Calculated properties

a free-standing (100) film of 6 cation layers cut from polar orthorhombic (Pca21) Hf0.5Zr0.5O2, polar axis c, Hf and Zr in alternate planes, in-plane lattice relaxed, with areas as cut, bare, faces named by its polarization as cut; r2SCAN+rVV10 (remark: not checked against measurements; the film left that phase as it relaxed, and what it became depends on the search); average net cation charge from Bader analysis in cation layer 1, counted from the face with positive bound charge: 2.61 e; average net cation charge from Bader analysis in cation layer 2, counted from the face with positive bound charge: 2.65 e; average net cation charge from Bader analysis in cation layer 3, counted from the face with positive bound charge: 2.66 e; average net cation charge from Bader analysis in cation layer 4, counted from the face with positive bound charge: 2.66 e; average net cation charge from Bader analysis in cation layer 5, counted from the face with positive bound charge: 2.65 e; average net cation charge from Bader analysis in cation layer 6, counted from the face with positive bound charge: 2.61 e
vacuum-separated HfO$_2$ (001) slab containing 6 cation planes and constructed from the tetragonal structure (space group P42/nmc), top and bottom surfaces each with 1 HCl added per 25 Å², Miller indices of the 3.6 × 3.6 × 5.2 Å cell; r2SCAN+rVV10 (remark: not checked against measurements; the film left that phase as it relaxed, and what it became depends on the search; sensitive to the arrangement of H); layer-averaged cation Bader charge (cation layer 1, numbered from the side with the higher vacuum level): 2.60 e; layer-averaged cation Bader charge (cation layer 2, numbered from the side with the higher vacuum level): 2.64 e; layer-averaged cation Bader charge (cation layer 3, numbered from the side with the higher vacuum level): 2.64 e; layer-averaged cation Bader charge (cation layer 4, numbered from the side with the higher vacuum level): 2.65 e; layer-averaged cation Bader charge (cation layer 5, numbered from the side with the higher vacuum level): 2.64 e; layer-averaged cation Bader charge (cation layer 6, numbered from the side with the higher vacuum level): 2.60 e
free-standing (110)-cut membrane of rutile-structured GeO$_2$ (P42/mnm) comprising 6 cationic layers, no adsorbates; r2SCAN+rVV10 (remark: not checked against measurements); mean Bader charge of the cations in cation layer 1, counted inward from the surface and averaged over the two faces: 2.51 e; mean Bader charge of the cations in cation layer 2, counted inward from the surface and averaged over the two faces: 2.59 e; mean Bader charge of the cations in cation layer 3, counted inward from the surface and averaged over the two faces: 2.59 e
free-standing (101) slab of polar orthorhombic (Pca21) ZrO$_2$ with 4 cation layers, polar direction c, 37 Å² surface cell with 1 F⁻ attached to the positive face and 1 O exchanged for F on the negative face; r2SCAN+rVV10 (remark: not checked against measurements); average net cation charge from Bader analysis in cation layer 1, counted from the face with positive bound charge: 2.64 e; average net cation charge from Bader analysis in cation layer 2, counted from the face with positive bound charge: 2.66 e; average net cation charge from Bader analysis in cation layer 3, counted from the face with positive bound charge: 2.68 e; average net cation charge from Bader analysis in cation layer 4, counted from the face with positive bound charge: 2.64 e
freestanding ZnO thin film with (100) surfaces and 5 cation layers derived from the Fm-3m rocksalt structure, no adsorbates; r2SCAN+rVV10 (remark: not checked against measurements); mean Bader charge of the cations in cation layer 1, counted inward from the surface and averaged over the two faces: 1.30 e; mean Bader charge of the cations in cation layer 2, counted inward from the surface and averaged over the two faces: 1.31 e; mean Bader charge of the cations in cation layer 3, counted inward from the surface and averaged over the two faces: 1.32 e
freestanding MgO thin film with (110) surfaces and 10 cation layers derived from the Fm-3m rocksalt structure, 2×2 supercell, 7 H$_2$O adsorbed on each surface per 50 Å² cell; r2SCAN+rVV10 (remark: not checked against measurements); mean Bader charge of the cations in cation layer 1, counted inward from the surface and averaged over the two faces: 1.68 e; mean Bader charge of the cations in cation layer 2, counted inward from the surface and averaged over the two faces: 1.67 e; mean Bader charge of the cations in cation layer 3, counted inward from the surface and averaged over the two faces: 1.67 e; mean Bader charge of the cations in cation layer 4, counted inward from the surface and averaged over the two faces: 1.67 e; mean Bader charge of the cations in cation layer 5, counted inward from the surface and averaged over the two faces: 1.67 e
free-standing (111)-cut slab of Pbca TiO$_2$ (brookite) containing 3 layers of metal atoms, Miller indices referred to a 9.2 × 5.4 × 5.1 Å cell, clean surface; r2SCAN+rVV10 (remark: not checked against measurements); mean Bader charge of the cations in cation layer 1, counted inward from the surface and averaged over the two faces: 2.29 e; mean Bader charge of the cations in cation layer 2, counted inward from the surface and averaged over the two faces: 2.33 e
free-standing (110)-cut membrane of rutile-structured SnO$_2$ (P42/mnm) comprising 4 cationic layers, under +2% biaxial strain, clean surfaces; r2SCAN+rVV10 (remark: not checked against measurements); mean Bader charge of the cations in cation layer 1, counted inward from the surface and averaged over the two faces: 2.49 e; mean Bader charge of the cations in cation layer 2, counted inward from the surface and averaged over the two faces: 2.57 e
free-standing α-Ga$_2$O$_3$(01$\bar{1}$2) slab (corundum, R$\bar{3}$c) with 8 cation layers, Miller indices referred to a 5.0 × 5.0 × 13.4 Å cell, clean surface; r2SCAN+rVV10 (remark: not checked against measurements); mean Bader charge of the cations in cation layer 1, counted inward from the surface and averaged over the two faces: 1.92 e; mean Bader charge of the cations in cation layer 2, counted inward from the surface and averaged over the two faces: 1.96 e; mean Bader charge of the cations in cation layer 3, counted inward from the surface and averaged over the two faces: 1.98 e; mean Bader charge of the cations in cation layer 4, counted inward from the surface and averaged over the two faces: 1.98 e
free-standing α-Al$_2$O$_3$(10$\bar{1}$0) slab (corundum, R$\bar{3}$c) with 12 cation layers, top and bottom surfaces each with 2 additional O bonded as peroxide per 62 Å² in-plane cell, indices in the 4.8 × 4.8 × 13.0 Å basis; r2SCAN+rVV10 (remark: not checked against measurements); mean Bader charge of the cations in cation layer 1, counted inward from the surface and averaged over the two faces: 2.50 e; mean Bader charge of the cations in cation layer 2, counted inward from the surface and averaged over the two faces: 2.51 e; mean Bader charge of the cations in cation layer 3, counted inward from the surface and averaged over the two faces: 2.52 e; mean Bader charge of the cations in cation layer 4, counted inward from the surface and averaged over the two faces: 2.52 e; mean Bader charge of the cations in cation layer 5, counted inward from the surface and averaged over the two faces: 2.52 e; mean Bader charge of the cations in cation layer 6, counted inward from the surface and averaged over the two faces: 2.52 e